Computed values

Within DFT (LDA), monoclinic Al$_5$NiRu$_4$ [No. 12] (+3% uniaxial strain along [010]) is found to have a near-Fermi-level density of states (DOS, window half-width ≈ 0.2 eV) of 0.527 states/eV per atom. CrNi3 [P63/mmc] was studied in DFT (r2SCAN) (remark: not the ground state), where its near-Fermi-level density of states (DOS, window half-width ≈ 0.2 eV) equals 1.231 states/eV per atom, its electron spin polarization in an energy window around E$_F$ equals 71.23 % and its maximum atom-resolved spin moment equals 2.603 μB. rhombohedral Mg$_2$Pt$_3$Sc$_2$ [No. 166] (+1.5% biaxial strain in the (0001) plane) was studied in TPSS, where its near-Fermi-level density of states (DOS, window half-width ≈ 0.2 eV) equals 0.559 states/eV per atom. Within MGGAC, orthorhombic CuNi$_4$Pt$_3$ [No. 25] is found to have a near-Fermi-level density of states (DOS, window half-width ≈ 0.2 eV) of 0.678 states/eV per atom, an electron spin polarization in an energy window around E$_F$ of -54.32 % and a maximum atom-resolved spin moment of 0.980 μB. Within DFT (r2SCAN), orthorhombic InMgRu [No. 38] is found to have a near-Fermi-level density of states (DOS, window half-width ≈ 0.2 eV) of 0.371 states/eV per atom. Within rev-vdW-DF2, trigonal Co$_2$Ga$_3$ [No. 164] (+1% uniaxial strain along [0001]) is found to have a near-Fermi-level density of states (DOS, window half-width ≈ 0.2 eV) of 0.834 states/eV per atom. tetragonal Au$_5$Ta [No. 123] (+1.5% uniaxial strain along [100], other dimensions held) was studied in DFT (PBEsol), where its near-Fermi-level density of states (DOS, window half-width ≈ 0.2 eV) equals 0.456 states/eV per atom, its strain energy per atom equals 2.688 meV per atom and its uniaxial stress σ (positive in tension) equals 3.378 GPa. Within DFT (PBEsol), monoclinic BiGe$_2$SbTe$_6$ [No. 8] is found to have a near-Fermi-level density of states (DOS, window half-width ≈ 0.2 eV) of 0.334 states/eV per atom.